Simulation summary

1. Ge5Si (010) surface in Imm2, #44, d_slab = 6.1 Å, hydrogen termination: DFT-r2SCAN film thickness t between the outermost non-hydrogen atom centers 3.894 Å, shortest distance between non-H atoms 2.386 Å
2. SiGe (001) surface in Pnma, #62, d_slab = 10.3 Å, hydrogen termination: DFT-PBE film thickness t between the outermost non-hydrogen atom centers 7.933 Å, shortest distance between non-H atoms 2.375 Å
3. Ge2Si3 (100) surface in C2/m, #12, d_slab = 9.8 Å, hydrogen termination: DFT-PBEsol film thickness t between the outermost non-hydrogen atom centers 7.756 Å, shortest distance between non-H atoms 2.346 Å
4. Ge3Si (11-20) surface in R3m, #160, d_slab = 6.0 Å, hydrogen termination: DFT-r2SCAN film thickness t between the outermost non-hydrogen atom centers 3.945 Å, shortest distance between non-H atoms 2.385 Å
5. GeSi3 in Pmc21, (010) surface, 6.7 Å film, hydrogen-capped: DFT-r2SCAN film thickness t between the outermost non-hydrogen atom centers 4.373 Å, shortest distance between non-H atoms 2.345 Å
6. Si3GeSn2 (11-20) surface in P3m1, #156, d_slab = 4.1 Å, hydrogen termination: DFT-PBEsol film thickness t between the outermost non-hydrogen atom centers 2.183 Å, shortest distance between non-H atoms 2.340 Å
7. SnGe in F-43m, (110) surface, 6.5 Å film, hydrogen-capped: DFT-PBEsol film thickness t between the outermost non-hydrogen atom centers 4.240 Å, shortest distance between non-H atoms 2.621 Å
8. SnSi3 (100) surface in Pmn21, #31, d_slab = 6.0 Å, hydrogen termination: DFT-r2SCAN film thickness t between the outermost non-hydrogen atom centers 4.160 Å, shortest distance between non-H atoms 2.340 Å